Simulation summary

At the r2SCAN meta-GGA level, TiInO3 in R3c shows a calculated band gap of 0.00 eV.
According to DFT (PBE), NbV in Cmmm ((010) biaxial strain, ε = -2.4%) has a longest distance from Nb to its first shell of neighbours of 3.167 Å and a strain normal to the (010) plane of 2.798 %.
At the vdW-DF level, Au4In2Pd3Sb3 in P3m1 shows a density of states within about 0.4 eV of the Fermi level of 0.435 states/eV per atom.
At the DFT (PBE) level, Nb₄BPSe₂ in P3̄m1 (lattice fixed to that of Nb₄BPS₂) shows a density of states within about 0.2 eV of the Fermi level of 0.475 states/eV per atom.
Measurements on GaAs0.25Sb0.75 (alloy, F-43m) find a band gap of 0.68 eV (polycrystal, 300 K, optical). At the r²SCAN+SOC level, ordered GaAs₀.₂₅Sb₀.₇₅ in Amm2 shows a calculated band gap of 0.00 eV.
According to PET-OMat-S (machine-learned potential), PbSnSTe in Pmmn ([001] axis strained uniaxially by -1.2%) has a volume of 29.9 Å³ per atom.
At the PBE+D3(BJ) level, Zr2S3Se in P3m1 (remark: doubtful) shows a density of states within about 0.2 eV of the Fermi level of 0.183 states/eV per atom.
According to r2SCAN meta-GGA, a nanosheet of ScGeBiS₄ (remark: doubtful) has an ionization energy of 6.85 eV.